Calculated properties

[r²SCAN+SOC] ZnCd2CaTe4 [R3m]: heat of formation = -0.78 eV atom⁻¹
[SevenNet-0 (machine-learned potential)] Ga4NP2As [Cm], +1.2% biaxial strain in the (001) plane (remark: without LO-TO splitting): highest-frequency Γ mode without LO–TO splitting = 372 cm⁻¹
[MACE-MPA-0 (machine-learned potential)] SnAgLaSr [F-43m]: longitudinal acoustic velocity (polycrystalline average) = 3.389 km/s, aggregate shear-wave velocity VS = 1.844 km/s, ΘD (elastic) = 197.4 K
[sX-LDA] Sn3S2Se4 [P3m1]: calculated band gap = 1.05 eV
[PBEsol] CoZnTi4N2 [Amm2], +2.4% biaxial strain in the (010) plane, other dimensions held: average nearest-neighbor distance = 2.167 Å, minimum first-shell distance around Ti = 2.027 Å, longest Ti–X distance (X = first-shell neighbor) = 2.135 Å
[r2SCAN] Ga4AgRu2 [I4/mmm]: density = 8.937 g/cm³, average nearest-neighbor distance = 2.610 Å, cell parameter a = 6.057 Å, lattice constant c = 5.966 Å, mean Ag-site bond distance (CN = 8) = 2.610 Å
[PBEsol] Sc3Sb2Se [P-3m1], on the lattice of Y3Sb2Se: phonon-limited in-plane resistivity ρab at 300 K = 51.38 μΩ cm, c-axis electron-phonon resistivity at 300 K = 69.15 μΩ cm, electron-phonon coupling parameter = 0.371, electronic MFP λe (T = 300 K) = 4.564 nm
[PET-MAD-S 1.6 (machine-learned potential)] AuRb2Br3Cl [Amm2]: heat of formation = -1.39 eV atom⁻¹
[PBEsol] AlIn4N2As3 [R3m]: min. optical phonon freq. at Γ (imag. as negative) = 27.84 cm⁻¹
[r2SCAN] Al2GaAs3 [C222]: harmonic mean of the directional hole effective masses = 0.221 m_e, Voigt–Reuss–Hill shear modulus = 45.66 GPa, E_VRH = 113.9 GPa, νH = 0.247, Vickers hardness (empirical model) = 6.895 GPa
[r2SCAN] Ga5InP6 [P3m1]: cell parameter a = 3.893 Å, lattice constant c = 19.32 Å, density = 4.251 g/cm³, average nearest-neighbor distance = 2.377 Å
[TM] Al2S3 [C2/m]: V/N = 17.5 Å³ per atom
[HSE06] ordered SrCaMgAs0.5P1.5 [Cm] (remark: without LO-TO splitting): highest-frequency Γ mode without LO–TO splitting = 344 cm⁻¹
[r2SCAN] cubic CdS [F-43m], +1% uniaxial strain along [001], other dimensions held: calculated band gap = 1.50 eV [expt.: unstrained CdS (sphalerite, F-43m): band gap 2.42 eV (298 K)]
[PBEsol] SnAg2MgS4 [P-42m]: heat of formation = -0.54 eV atom⁻¹
[PBEsol] HgCaF4 [P4/mmm]: frequency of the highest optical mode at Γ in the computed cell = 378.2 cm⁻¹, ΔH_mix relative to CaF2 (Fm-3m) and HgF2 (Fm-3m) = 1.455 meV atom⁻¹